DFT results

We ran r²SCAN + Boltzmann transport with a constant mean free path on B4Ir4Y (P4_2/n, tetragonal) (r2SCAN-optimized geometry) (remark: this method missed its lab check; so anisotropic that a polycrystal's value can lie far from the mean) and found that its Hall carrier concentration n_H at 295 K (from the magnitude of the mean R_H) is 1.62 ×10²² cm⁻³ and its Hall mobility at 295 K normalized to a 1 nm mean free path is 1.29 cm²/(V s).
We ran r²SCAN+rVV10 on a free-standing (112) film of 8 cation layers cut from tetragonal (P42/nmc) Hf0.5Zr0.5O2 (indexed on a 3.6 × 3.6 × 5.2 Å cell, Hf and Zr in alternate planes, with 3 HF taken up on each face per 37 Å² cell) (remark: not checked against measurements; it may have no barrier to the lower form; only metastable) and found that its average cation–F bond length for surface F coordinated to 1 cation is 1.99 Å, its average net Bader charge of F with 1 cation neighbor at the surface is -0.75 e, its avg. bond length of surface F (CN = 2) is 2.20 Å, its average Bader charge of 2-fold coordinated surface F is -0.77 e, its avg. bond length of surface O (CN = 3) is 2.07 Å and its average Bader charge of 3-fold coordinated surface O is -1.30 e.
We ran r²SCAN on silica (SiO2) (P3_121, trigonal) (α-quartz type, relaxed shear deformation along [0001] on (11-20)) (remark: the indices depend on the axes' setting, which may be turned 180° about c from the usual one) and found that its normal strain ε_n across the shear plane at γ = 10.5% is 2.9 %.
We ran ωB97M-V//ωB97X-D3(BJ) on the gas-phase dissociative ionization e⁻ + Si(CF3)2 → Si(CF3) + CF3⁺ + 2 e⁻ (remark: not checked against measurements) and found that its thermochemical onset at 0 K is 12.00 eV.